| compound | system | method | ²⁵Mg quadrupolar coupling constant CQ [MHz] | Voronoi spin population of the atom [electrons] |
|---|---|---|---|---|
| magnesium oxide | interstitial O, charge +1, spin 1/2, about C2h symmetry, nucleus: Mg with 6 O at 1.97 to 2.12 Å, 2.12 Å from the atom with the most spin, mean of 2 alike | r²SCAN on HSE06 geometries | 2.19 | 0.002 |